With r2SCAN+rVV10//rev-vdW-DF2, we obtain for C2H6 on Mo(321) (remark: the same calculation in rev-vdW-DF2 missed its lab check on binding energies) a Gibbs adsorption energy within the harmonic approximation at 200 °C and 10 Pa of 0.51 eV, a Gibbs adsorption energy within the harmonic approximation at 300 °C and 10 Pa of 0.72 eV and a Gibbs adsorption energy within the harmonic approximation at 400 °C and 10 Pa of 0.92 eV.

Calculations on CF3CHO on Rh(211) with rev-vdW-DF2 (remark: this method missed its lab check on binding energies) yield a Gibbs adsorption energy within the harmonic approximation at 200 °C and 10 Pa of -0.22 eV, a Gibbs adsorption energy within the harmonic approximation at 300 °C and 10 Pa of 0.06 eV and a Gibbs adsorption energy within the harmonic approximation at 400 °C and 10 Pa of 0.33 eV.

Calculations on SiH3N(CH3)2 on W(110) with RPBE//rev-vdW-DF2 (remark: the same calculation in rev-vdW-DF2 missed its lab check on binding energies) yield a Gibbs adsorption energy within the harmonic approximation at 200 °C and 10 Pa of -0.60 eV, a Gibbs adsorption energy within the harmonic approximation at 300 °C and 10 Pa of -0.29 eV and a Gibbs adsorption energy within the harmonic approximation at 400 °C and 10 Pa of 0.01 eV.

With r2SCAN+rVV10//rev-vdW-DF2, we obtain for Hacac adsorbed on Al/Sc-terminated Al3Sc(111) (Hacac: acetylacetone (enol)) (remark: the same calculation in rev-vdW-DF2 missed its lab check on binding energies) a Gibbs adsorption energy within the harmonic approximation at 200 °C and 10 Pa of -0.36 eV, a Gibbs adsorption energy within the harmonic approximation at 300 °C and 10 Pa of -0.08 eV and a Gibbs adsorption energy within the harmonic approximation at 400 °C and 10 Pa of 0.21 eV.